First-principles data

Compound	System	Theory	Smallest Wiberg index between iron and a coordinated carboxyl oxygen	Largest Wiberg bond index between Fe and a carboxyl O of the ligand	WBI_min(Fe–OH2)	Largest Fe–water Wiberg bond order
uncharged aqueous species [Fe(C2H3O2)2(H2O)4]	octahedral, quintet, ligand bound by 2 carboxyl O; ligand, in any protonation state: acetate	ωB97M-V/SMD//B3LYP-D4 with no outer waters	0.20	0.22	0.13	0.15